DFT results

At the r2SCAN on r2SCAN+rVV10 geometries level, a free-standing (0001) La₂O₃ slab (hexagonal, P-3m1) comprising 6 cation layers (indexed on a 3.9 × 3.9 × 6.1 Å cell, 2×2 cell, bare, doped with 1 Si for La and 1 N for O per 53 Å² cell, dopants in the second cation layer) (remark: not checked against measurements) shows a solution energy (taking up α-cristobalite and NH3 and giving off hexagonal La2O3 and H2O) of 3.193 eV per Si and a dopant-induced shift in the vacuum-level step ΔE_vac (dopant side minus far side) of 0.40 eV.
At the one-shot HSE06 on r2SCAN+rVV10 orbitals and geometries level, an M-phase (P21/c) Hf₀.₅Zr₀.₅O₂ (111) film with 6 layers of metal ions and vacuum on both sides (Hf and Zr in alternate planes, bare, doped with 1 Si for Hf per 49 Å² cell, dopants in the middle layers) (remark: not checked against measurements) shows a silicon doping energy ΔE for film + SiO2 (α-cristobalite) → doped film + HfO₂ (monoclinic) of 2.265 eV per Si.